- Mg7In2 (P-31m): GAM calculated band gap 0.00 eV
- K2NiF4-type Ba₂O₄Zr (100), 8.3 Å thick layer: HSE06 calculated band gap 3.80 eV
- CoCuH₆K₂, thin film exposing the (112̄0) face, roughly 11 angstroms thick, using the ordered phase's crystallographic axes, outermost hydrogen atoms replaced by fluorine: HISS calculated band gap 2.76 eV
- GeNbTi₂ (P2₁/m): r²SCAN+D3(BJ)-ATM calculated band gap 0.00 eV
- PtTi, thin film exposing the (110) face, about 8 Å thick, with palladium in place of the outermost platinum: PBEsol calculated band gap 0.00 eV
- BaHfO₆PbZr (F4̄3m): GW (G0W0 from HSE06) calculated band gap 4.06 eV
- CoSi₂Zr₃ (100) (Pnma), 10.5 Å thick layer: HSE06 calculated band gap 0.00 eV
- GeHfO₈Si₂ (010) (Cmm2), 9.5 Å thick layer: PBEsol calculated band gap 2.12 eV
- BrCs₅H₄ (C2/m): HSEsol calculated band gap 3.71 eV
- Ag₃AuS₂ (010) (Ibam), 19.0 Å thick layer: r²SCAN+D3(BJ)-ATM calculated band gap 1.32 eV
- Cl₆HgMnRb₂ (R3̄): HSE12s (remark: not the ground state) calculated band gap 2.15 eV
- LaY3Lu4O12 (Pm): HSE06 calculated band gap 6.30 eV
- AuLa₃Zn₂ (110) (P4/mmm), 7.9 Å thick layer: PBEsol calculated band gap 0.00 eV
- RhIn2, (10-10) film, about 13 Å thick, with Mg for the outermost In: r²SCAN calculated band gap 0.00 eV
- CrMn2Si (P4/mmm): HSE06 calculated band gap 0.00 eV
- Hf4SbAs2P (P-6m2), (11-20) surface, 5.6 Å film: r²SCAN calculated band gap 0.00 eV